Formula  Case  Theory  Remark  Interaction energy (0.9 Å apart) [eV]  Interaction energy (1 Å apart) [eV]  Interaction energy (1.1 Å apart) [eV]
isolated neutral Mo–Bi atom pair  state: lowest found, energy reference: free atoms  scalar-relativistic r2SCAN  not checked against measurements  475.6  304.1  200.3